Computed values

Sc6TeSe (Amm2), +3% biaxial strain in the (001) plane, other dimensions held
functional: DFT-LDA
remark: doubtful: the average over energy may be far from the value at the Fermi level itself, and can even change the other way
density of states within about 0.2 eV of the Fermi level: 1.294 states/eV per atom

Zr4MnPd3 (P4/mmm)
functional: r2SCAN+rVV10
density of states within about 0.2 eV of the Fermi level: 0.867 states/eV per atom

MoNi4 (I4/m), +2% biaxial strain in the (110) plane
functional: DFT-LDA
density of states within about 0.2 eV of the Fermi level: 1.067 states/eV per atom

BaBiF6 (R-3m), at 2 GPa
functional: optB88-vdW
density of states within about 0.2 eV of the Fermi level: 0.400 states/eV per atom

CoB (Pnma)
functional: r²SCAN
density of states within about 0.2 eV of the Fermi level: 0.191 states/eV per atom

V2TeSe6 (#162), same cell size and shape as Sn2TeSe6
functional: rev-vdW-DF2
density of states within about 0.2 eV of the Fermi level: 1.105 states/eV per atom
spin polarisation near the Fermi level: 89.55 %
largest spin moment on one atom: 1.375 μB

Si4GeSn3 (P3m1), -1.6% biaxial strain in the (0001) plane
functional: N12
density of states within about 0.2 eV of the Fermi level: 0.019 states/eV per atom
energy relative to the unstrained cell: 6.682 meV/atom
mean in-plane stress, positive in tension: -2.630 GPa

Zn2CuCdO4 (#10), at p = 12 GPa
functional: GGA-PBEsol
density of states within about 0.2 eV of the Fermi level: 0.454 states/eV per atom

CoFeSi (#194)
functional: EV93
density of states within about 0.2 eV of the Fermi level: 0.928 states/eV per atom
spin polarisation near the Fermi level: -46.69 %
largest spin moment on one atom: 2.112 μB

half-Heusler CuMgSb (#216), +1.5% (001) biaxial strain
functional: GGA-PBEsol
density of states within about 0.2 eV of the Fermi level: 0.150 states/eV per atom
energy relative to the unstrained cell: 3.193 meV/atom
mean in-plane stress, positive in tension: 1.755 GPa

MnHgSeTe (#156)
functional: r²SCAN
density of states within about 0.2 eV of the Fermi level: 0.034 states/eV per atom
spin polarisation near the Fermi level: 58.24 %
largest spin moment on one atom: 4.493 μB

PtFe4Hf (#216), all spins aligned parallel
functional: DFT-LDA
density of states within about 0.2 eV of the Fermi level: 0.949 states/eV per atom
spin polarisation near the Fermi level: -22.83 %
largest spin moment on one atom: 1.890 μB

BaCu2O3 (Cmmm), +1% biaxial strain in the (001) plane, other dimensions held
functional: r²SCAN
density of states within about 0.2 eV of the Fermi level: 0.300 states/eV per atom
energy relative to the unstrained cell: 2.888 meV/atom
mean in-plane stress, positive in tension: 3.442 GPa

Co2Ru2NbZr (#44), same cell size and shape as TiNbRu2Co2
functional: OFR2
density of states within about 0.2 eV of the Fermi level: 1.102 states/eV per atom

Al4Ni3Ru (#123)
functional: TM
density of states within about 0.2 eV of the Fermi level: 0.458 states/eV per atom

Zn2Au2LaMg (#12)
functional: r²SCAN
density of states within about 0.2 eV of the Fermi level: 0.563 states/eV per atom

Os2LuGe2 (#139)
functional: DFT-LDA
density of states within about 0.2 eV of the Fermi level: 0.604 states/eV per atom

ZnCo3Ca2 (#166)
functional: MS0
density of states within about 0.2 eV of the Fermi level: 0.502 states/eV per atom
spin polarisation near the Fermi level: -20.99 %
largest spin moment on one atom: 1.486 μB

CuBaGe2 (#166)
functional: GGA-PBEsol
density of states within about 0.2 eV of the Fermi level: 0.343 states/eV per atom
mean Fermi velocity: 6.438 10⁵ m/s

full-Heusler Co2MnSi, -1.2% (001) biaxial strain
functional: GGA-PBEsol
density of states within about 0.2 eV of the Fermi level: 0.298 states/eV per atom
mean Fermi velocity: 5.221 10⁵ m/s
spin polarisation near the Fermi level: 95.67 %
largest spin moment on one atom: 2.824 μB
energy relative to the unstrained cell: 3.277 meV/atom
mean in-plane stress, positive in tension: -3.991 GPa
expt.: unstrained Co2MnSi (Heusler, Fm-3m): ordered moment = 3.57 μB (for Mn)

AlCoIrMn (#129), +2.4% axial strain in the [001] direction
functional: GGA-PBEsol
density of states within about 0.2 eV of the Fermi level: 0.657 states/eV per atom
spin polarisation near the Fermi level: 84.53 %
largest spin moment on one atom: 3.006 μB
orbital moment of the most magnetic element: 0.050 μB
energy relative to the unstrained cell: 3.394 meV/atom
uniaxial stress, positive in tension: 3.648 GPa

CuNiLa2 (#38), shear strain of +6.75% between the [100] and [001] directions
functional: GGA-PBEsol
density of states within about 0.2 eV of the Fermi level: 0.946 states/eV per atom
mean Fermi velocity: 2.836 10⁵ m/s
energy relative to the unstrained cell: 4.610 meV/atom
shear stress: 1.037 GPa

MoW4Nb3 (#123), -3% axial strain in the [110] direction
functional: GGA-PBEsol
density of states within about 0.2 eV of the Fermi level: 0.474 states/eV per atom
energy relative to the unstrained cell: 12.68 meV/atom
uniaxial stress, positive in tension: -8.176 GPa

hexagonal Pd2Si, +1% (10-10) biaxial strain
functional: HISS
density of states within about 0.2 eV of the Fermi level: 0.155 states/eV per atom
energy relative to the unstrained cell: 1.409 meV/atom
mean in-plane stress, positive in tension: 1.603 GPa